Computed values

| formula | symmetry | case | functional | remark | result |
|---|---|---|---|---|---|
| amorphous phase of In-Ga-Zn-O with 3:1:2 cation stoichiometry | - | Ga atom (bonded to 4 O; 3.72 Å from the defect) at interstitial H (charge -1; as H on metal; nearest metals Zn at 1.6 Å, Zn at 1.8 Å, Zn at 3.0 Å, Zn at 3.6 Å and Ga at 3.7 Å) | LAK on r2SCAN geometries | such values missed their lab check; a learned potential made the glass; usually not the lowest form at this charge; includes a lasting rearrangement of the glass | quadrupole coupling C_Q of ⁷¹Ga 24.4 MHz |
| Pd(111) (clean surface) | - | ordered monolayer of the thiol C12H26S (R-SH → RS* + ½ H2, R = dodecyl) | optB88-vdW on rev-vdW-DF2 geometries | this kind of calculation missed its lab check; r2SCAN+rVV10's magnetism here may be an artefact | packing density with the lowest energy per molecule (out of 3.81, 4.36 and 5.09) 3.81 molecules/nm² |
| carbon | Fd-3m, cubic | substitutional Be next to substitutional Be, charge 0, spin 1, about C3v symmetry | r2SCAN on HSE06 geometries | - | net spin on all the Be atoms 0.16 electrons; net spin on all the C atoms 1.84 electrons |
| polar orthorhombic (Pca21) Hf0.5Zr0.5O2 with Y on 3.12% of the cation sites and P on 3.12% of the cation sites | - | stress-free, one quasi-random Hf15Zr15YPO64 cell, single domain, axis 1 the long one and 3 along the polarization as counted from fluorite | DFT (LDA) | not checked against measurements | elastic constant C11 372 GPa; elastic constant C22 372 GPa; elastic constant C33 363 GPa; elastic constant C23 138 GPa; elastic constant C13 129 GPa; elastic constant C12 153 GPa |
| SrTiO3 (perovskite, 8 f.u.) with 1 In-for-Ti and 1 Nb-for-Ti substitutions | - | lowest arrangement found, stress-free, space group P1, pseudocubic axes a ≤ b ≤ c, single domain at 0 K and fixed strain | DFT-PBEsol | the same calculation in r2SCAN+rVV10 missed its lab check; seems to include a switch that may be irreversible; the cell is polar, so this may be a frozen ferroelectric's response; omits the quantum motion that keeps real SrTiO3 non-polar | permittivity between fields of ±1 MV/cm (along a) 208; polarization induced by 1 MV/cm (along a, in the stiffer sense) 7.81 μC/cm²; energy density stored at 1 MV/cm (along a, in the stiffer sense) 3.39 J/cm³; polarization induced by 1 MV/cm (along a, in the softer sense) 28.77 μC/cm²; energy density stored at 1 MV/cm (along a, in the softer sense) 3.28 J/cm³ |
| thermal ALD of W on W(110) using W(CO)6 and H2O | - | doses: 10 Pa for 2 s then 100 Pa for 10 s, with 5 s purges | a mean-field microkinetic model on optB88-vdW//rev-vdW-DF2 (worse than guessing on published processes) | this model missed its lab check; the model has no sink for the precursor's carbon, so any that stays limits growth; saturation is unsure, as dense layers rebuild the surface; no growth of W, with solid W17O47 favoured; that may be false, as this functional puts deposition too far uphill | net W growth per cycle (100 °C) 0.00 atoms/nm²; net W growth per cycle (200 °C) 0.00 atoms/nm²; net W growth per cycle (300 °C) 0.056 atoms/nm² |
| uncoated TiN(100) substrate | - | ordered monolayer of C6H6O (R-OH → RO* + ½ H2, R = phenyl), 3.2 molecules per nm², 2 per cell | BEEF-vdW on rev-vdW-DF2 geometries | not checked against measurements | work function of the uncoated surface 3.14 eV |
| Si-Ge bond oxidation of the SiGe model cluster Si(GeH3)2(OH)-GeH3 by aqueous peroxyacetic acid/HF | - | 3 further explicit waters, etchant at 1 mol/L, its parts already together, multistep oxidation | PBE0-D3(BJ)/SMD//B3LYP-D4 | this method missed its lab check; the change with temperature is unreliable; ωB97M-V's barriers for Ge and SiGe are far above those from measured etch rates | log10 of the Eyring rate per bond in s⁻¹ (80 °C, 1 mol/L of preassociated etchant) 0.0 |
| gas-phase silylation Mo((CH3)3CN)2Cl2 + Si2H6 → Mo((CH3)3CN)2(SiH3)Cl + SiH3Cl | - | - | ωB97X-D3(BJ) | - | Mo-Cl distance (reacting bond in the first reactant) 2.29 Å; Mo-Cl Mayer bond order (reacting bond in the first reactant) 0.93; Hirshfeld charge on the Mo in the first reactant 0.70 e; Si-Si distance (reacting bond in the second reactant) 2.33 Å; Si-Si Mayer bond order (reacting bond in the second reactant) 0.95; Hirshfeld charge on the Si at the reaction site in the second reactant 0.2 e |
| gas-phase oxidative addition Rh(EtCp) + CH3OH → RhH(CH3O)(EtCp) | - | - | ωB97X-D3(BJ) | - | O-H distance (broken bond, in the product) 2.46 Å; O-H Mayer bond order (broken bond, in the product) 0.02; Rh-O distance (new bond in the product) 1.90 Å; Rh-O Mayer bond order (new bond in the product) 0.76; Rh-H distance (new bond in the product) 1.56 Å; Rh-H Mayer bond order (new bond in the product) 0.92 |
| entrance complex for the W(CH2)(CH3)5 + HCl abstraction channel of the gas-phase Cl + W(CH3)6 reaction | - | doublet | PBE0-D3(BJ)//ωB97X-D3(BJ) | not checked against measurements | enthalpy at 298 K relative to the separated reactants -54.9 kJ/mol |
| Si2H6* dissociation to SiH3SiH2* + H* on the (111) face of Si-terminated NiSi2 carrying 5.2 CH2CHCH2 per nm² | - | 1.15 nm² cell | RPBE//rev-vdW-DF2 | the layer has a lower arrangement that the search missed; the surface itself rearranges; counts from the reactant's rearranged layer; the search may have missed a lower arrangement of the layer | energy of the transition state relative to the gas-phase reactant 2.24 eV; energy of the transition state less that on the clean surface, both relative to the gas 1.37 eV |
| HfO2 (tetragonal, P42/nmc) with 6.25% of the anions replaced by S | - | stress-free, Hf32O60S4 cell | r2SCAN+rVV10 | the tetragonal cell is distorted, and is tetragonal only on average | density 10.105 g/cm³; effective polar phonon frequency 243 cm-1 |
| N_O near the SiO2/GaN polar-face interfaces | - | 0.7 Å into the amorphous SiO2 from interface 1, the Ga face, (0001), of GaN against SiO2, at a site bonded to 2 Ga + 1 Si | HISS | one site in one model; the same calculation in HSE06 missed its lab check | transition level above valence band of GaN (+1/0) 1.17 eV; transition level above valence band of GaN (0/-1) 2.47 eV |
| amorphous LaAlO3 | - | one H2 molecule | PBE0-D3(BJ) on r2SCAN+rVV10 geometries | not checked against measurements; a learned potential made the glass; in some cells a lower site may be missing, or a structure isn't fully relaxed | solution energy at the lowest site (from the free gas, negative if bound, median over 5 cells) -0.04 eV |
| hydrolysis of the Si–O bond of Si(OH)3-OH in aqueous solution | - | 4 further explicit waters, in pure water, an alternative to the lowest path found, associative path | DLPNO-CCSD(T)/CBS//B3LYP-D4 plus ωB97M-V/SMD solvation | this method missed its lab check | Gibbs energy barrier at 25 °C (largest rise from the reactants or any minimum reached first) 98.9 kJ/mol |